Calculated properties

## wurtzite GaN (space group P63mc), +1.2% uniaxial strain along [1-100]
B3LYP results
calculated band gap: 3.49 eV
measured: unstrained GaN (wurtzite, P63mc): band gap 3.4 eV (at Γ)

## Ti₂Ag (space group I4/mmm)
HSE12s results
calculated band gap: 0.00 eV